crystal; system; functional; remark; binding energy (positive if bound) relative to a free H atom and a free OH radical (Fermi level at the VBM of Si) [eV]
an O vacancy with added H and OH near the interface of SiO2 on Si(001) (model 3); 5.6 Å into the amorphous SiO2 from interface 1; HISS; "one site in one model; includes a wider rearrangement of the stack; a lower structure may be missing; not checked against measurements"; 7.86